With DFT (PBEsol), we obtain for Mg3BiClI2 (space group Pm) (remark: without LO-TO splitting) a highest optical phonon frequency at Γ of 287 cm-1.